Calculated properties

YSn₂TaN₄ (space group I4̄2m) by r2SCAN+rVV10 → formation energy from the elements -0.62 eV atom⁻¹
TiNb2O4 (space group P1) by r2SCAN+U → average volume per atom 12.9 Å3/atom
tungsten digermanide (space group I4/mmm) by r²SCAN → volumetric mass density 12.10 g cm⁻³, cohesive energy 5.12 eV atom⁻¹, density of states at the Fermi energy 0.194 per eV per atom [experiment: density = 12.1 g/cm³ (MoSi2 type, X-ray density, Ge-rich limit of homogeneity range, X-ray powder diffraction)]
(201)-oriented GaSn₃Sb surface (space group C2/m) by r2SCAN+rVV10 → surface formation energy 0.77 J/m2
La₃CuO₅ (space group P2₁/m) by r²SCAN → volumetric mass density 5.74 g cm⁻³, formation energy with respect to competing phases 94 meV atom⁻¹, cohesive energy 6.40 eV atom⁻¹
AgAu(OH)₂ (space group Pnnm) by r2SCAN+rVV10 → volumetric mass density 8.55 g cm⁻³, formation energy with respect to competing phases 102 meV atom⁻¹, cohesive energy 3.42 eV atom⁻¹
CuHg3AlO5 (space group Pc) by r2SCAN+rVV10 → average volume per atom 13.3 Å3/atom
Bi₂GeS₅ (space group Cmc2₁) by r2SCAN+rVV10 → net spin moment 0.00 μB/atom
TiTa2O7 (space group Cm) by r2SCAN+rVV10 → formation energy from the elements -3.18 eV atom⁻¹
DyZr3N2 (space group P63/mmc) by r²SCAN (remark: 4f moments left out) → maximum local magnetic moment 0.28 μB, spontaneous magnetization 0.00 T, absolute value of the spin polarization at E_F 0.00 %, energy gain of the FM state over the most stable alternative spin configuration -4.7 meV per magnetic atom
Pa₃Cr₂Si₃ (space group Cmcm) by r²SCAN → average volume per atom 19.0 Å3/atom
CsLi₂As (space group I4₁/amd) by r²SCAN → net spin moment 0.00 μB/atom